Computed values

When the surface reaction Ir(hfac)(CO)$_{2}$* -> Ir(hfac)(CO)* + CO* over the (111) facet of Ir precovered with 11.2 Al per nm² (1.61 nm² cell, hfac: hexafluoroacetylacetonate) is calculated with RPBE//rev-vdW-DF2 (remark: the surface itself rearranges; the search may have missed a lower arrangement of the layer; it binds differently on the clean surface), the energy of the transition state less that on the clean surface, both relative to the gas is -2.72 eV.
We ran binary-encounter-Bethe (BEB) theory on G0W0 levels//ωB97X-D3(BJ) on gaseous BCl2(NiPr2) (name: dichloro(diisopropylamino)borane) (remark: not checked against measurements) and found that its total electron-impact ionization cross section at 10 eV is 0.0553 Å², its total electron-impact ionization cross section at 12 eV is 0.527 Å², its total electron-impact ionization cross section at 15 eV is 3.19 Å², its total electron-impact ionization cross section at 20 eV is 9.63 Å², its total electron-impact ionization cross section at 30 eV is 18.9 Å² and its total electron-impact ionization cross section at 50 eV is 26.5 Å².
We ran r2SCAN on HSE06 geometries on F on O's site next to Ge on Al's site in alpha-Al2O3 [R-3c] (charge +1, spin 1/2, about C1 symmetry, nucleus: Ge with 5 O at 1.88 to 2.13 Å, part of the defect and with the most spin) (remark: this charge is never the stable one) and found that its quadrupole coupling eQVzz/h of ⁷³Ge is 24.1 MHz and its net spin on the atom (in its Voronoi cell) is 0.443 electrons.
When In–P bond oxidation in In(OH)$_{2}$(H$_{2}$O)-PH$_{2}$ (InP cluster model) by aqueous Br$_{2}$ (3 extra explicit H2O, [etchant] = 1 M, multistep oxidation, not the lowest path found) is calculated with ωB97M-V/C-PCM//B3LYP-D4 (remark: this method missed its lab check; rough, as a constrained structure stands in for a saddle; the metal has fewer neighbors than in many solids, so may react far more easily than its film; the metal may hold too few waters; ωB97M-V's barriers on metals are below measured ones), the Gibbs energy barrier at 25 °C (largest rise from the reactants or any minimum reached first) is 14.5 kJ/mol.
When OH adsorbed on Co(0001), with a full layer of H in fcc hollows (coverage 1.19 per nm², intact) is calculated with vdW-DF2 (remark: not checked against measurements; at best metastable, as a reacted form is lower in r2SCAN+rVV10; a bond of the surface opens), the adsorption energy (negative if bound) is -1.92 eV.
When diffusion of Al along the Cu(111)–Ru(0001) coincidence boundary (13:12 lattice match, 16.1° rotation, strains of -2.7% and -2.7% in Ru) is calculated with RPBE (remark: the same calculation in r2SCAN missed its lab check; an idealized interface), the activation energy including any defect formation (along [-101]) is 1.44 eV, the activation energy including any defect formation (along [1-21]) is 1.44 eV, the activation energy in the easiest direction minus the bulk's is -0.20 eV and the activation energy in the easiest direction minus the bulk's, plus the segregation energy is -0.56 eV.
We ran r2SCAN on interstitial H next to interstitial H in HfO2 [Pca21] (charge -2, C1 symmetry, atom: the defect's H with the longer distance to its nearest Hf, with 3 Hf, 1 H and 4 O as neighbours) and found that its single-atom (Einstein) wavenumber (stiffest axis, with all other atoms held) is 1619 cm-1, its single-atom (Einstein) wavenumber (middle axis, with all other atoms held) is 1378 cm-1 and its single-atom (Einstein) wavenumber (softest axis, with all other atoms held) is 1014 cm-1.
When H$_{2}$ dissociation (H$_{2}$* → 2 H*) on Mo(321) with 2.4 preadsorbed acac ligands per nm² (1.67 nm² cell, acac: acetylacetonate) is calculated with optB88-vdW//rev-vdW-DF2 (remark: the same calculation in rev-vdW-DF2 missed its lab check on clean surfaces' barriers; the clean surface's cell may differ in width), the energy of the transition state less that on the clean surface, both relative to the gas is 0.09 eV.